DFT results

SiCl4(a) → SiCl3(a) + Cl(a) on Si-terminated C54-TiSi2(111) with 8.8 atoms/nm² of predeposited Si, lateral cell area: 1.36 nm²
functional: optB88-vdW//rev-vdW-DF2
remark: the same calculation in rev-vdW-DF2 missed its lab check on clean surfaces' barriers; DFT didn't follow the whole path; it binds differently on the clean surface
E_TS(covered) − E_TS(clean), both relative to the gas phase: -0.02 eV

reaction Ru(C6H6)(tmm)* → Ru(CH2C(CH)CH2)(C6H6)* + H* on Ru(0001) precovered with 12.6 O per nm², 1.59 nm² cell, tmm: trimethylenemethane
functional: rev-vdW-DF2
remark: this method missed its lab check on clean surfaces' barriers; the barrier may be too low, as DFT didn't follow the whole path; it binds differently on the clean surface; the clean surface's cell may differ in width
E_TS(covered) − E_TS(clean), both relative to the gas phase: 1.25 eV

reaction MoF5* + BH2* → MoF4* + BH2F* on Mo(110) precovered with 23.2 B per nm², lateral cell area: 1.12 nm²
functional: r²SCAN+rVV10//rev-vdW-DF2
remark: the same calculation in rev-vdW-DF2 missed its lab check on clean surfaces' barriers; the clean surface's value is doubtful; the barrier may be too low, as DFT didn't follow the whole path; only an estimate, as no saddle converged; further bonds break past the saddle
E_TS(covered) − E_TS(clean), both relative to the gas phase: 3.13 eV

reaction AlH3(N(CH3)3)* → AlH3* + N(CH3)3* on Ir(111) precovered with 11.6 F per nm², lateral cell area: 1.03 nm²
functional: rev-vdW-DF2
remark: this method missed its lab check on clean surfaces' barriers; only an estimate, as no saddle converged; the clean surface's value is doubtful
E_TS(covered) − E_TS(clean), both relative to the gas phase: -1.10 eV